| compound | space group | system | method | energy of formation [eV per atom] |
|---|---|---|---|---|
| cubic TiCs$_{2}$I$_{6}$ | - | - | r2SCAN+rVV10 | -1.33 |
| Pd$_{2}$SrSi$_{2}$ | I4/mmm | - | r2SCAN+rVV10 | -0.77 |
| PdNdAs | P6$_{3}$/mmc | - | r2SCAN | -1.33 |
| ScSeS | Immm | - | PBE | -1.46 |
| Pt$_{2}$LaB | P6$_{2}$22 | - | r2SCAN+rVV10 | -0.99 |
| Ni$_{12}$RaB$_{6}$ | Cmcm | - | r2SCAN | -0.20 |
| Ir$_{3}$Zr$_{2}$ThSb$_{3}$ | Imm2 | - | r2SCAN+D4 | -1.05 |
| Nd₂NiGe₃ | Imm2 | - | r2SCAN | -0.83 |
| TaCoSr$_{2}$O$_{6}$ | Fm$\bar{3}$m | - | r2SCAN+U | -2.87 |
| Sn(TeO3)2 | P-3 | - | r2SCAN | -1.23 |
| Al$_{9}$Ac$_{2}$Ba$_{4}$H | C2 | spin polarisation off | r2SCAN | -0.35 |
| Th$_{2}$CN$_{4}$ | P$\bar{3}$m1 | - | r2SCAN | -1.47 |